Computed values

| Compound | Case | Method | Remark | Result |
|---|---|---|---|---|
| aqueous-phase scission of the silicon–oxygen bond in Si(OH)₂F-OSiH₃ (a molecular model for SiO₂) by H₃PO₄ | 3 additional explicit water molecules, 1 M etchant, associative mechanism | ωB97M-V/C-PCM//B3LYP-D4 | this method missed its lab check; the change with temperature is unreliable | log10 of the Eyring rate per bond in s⁻¹ (80 °C, 1 mol/L of etchant) 0.2; log10 of the Eyring rate per bond in s⁻¹ (160 °C, 1 mol/L of etchant) 0.5 |
| aqueous-phase scission of the yttrium–oxygen bond in YF₂(H₂O)-OY(OH)₂(H₂O) (a molecular model for Y₂O₃) by HF | with 3 extra explicit water molecules and 1 M etchant, route where the new group first attaches to the metal | LC-ωPBE-D3(BJ)/SMD//B3LYP-D4 | this method missed its lab check; the change with temperature is unreliable; the metal has fewer neighbors than in many solids, so may react far more easily than its film; the metal may hold too few waters; ωB97M-V's barriers on metals are below measured ones; forms with a further bridge, which can be much lower, were left out | log10 of the Eyring rate per bond in s⁻¹ (80 °C, 1 mol/L of etchant) 6.4 |
| the aqueous cleavage of the Si-Br bond of Si(SiH3)3-Br (a cluster model of silicon after a halogen's etch) by water (helped by F⁻) | 3 further explicit waters, etchant at 1 mol/L, associative path | r2SCAN-D4/SMD//B3LYP-D4 | this method missed its lab check; the change with temperature is unreliable; rough, as its top isn't a saddle | log10 of the Eyring rate per bond in s⁻¹ (80 °C, 1 mol/L of etchant) 6.8 |
| aqueous cleavage of the Ti-N bond of Ti(NH2)3-NHTi(NH2)3 (a cluster model of a nitrogen-rich nitride of Ti) by HO2⁻ (keeping its O-O bond) | direct mechanism with no adduct intermediate, 3 additional explicit waters, etchant concentration 1 mol/L | LC-ωPBE-D3(BJ)/SMD//B3LYP-D4 | this method missed its lab check; the change with temperature is unreliable; the metal has fewer neighbors than in many solids, so may react far more easily than its film; the metal may hold too few waters; ωB97M-V's barriers on metals are below measured ones; forms with a further bridge, which can be much lower, were left out | log10 of the Eyring rate per bond in s⁻¹ (80 °C, 1 mol/L of etchant) 6.8 |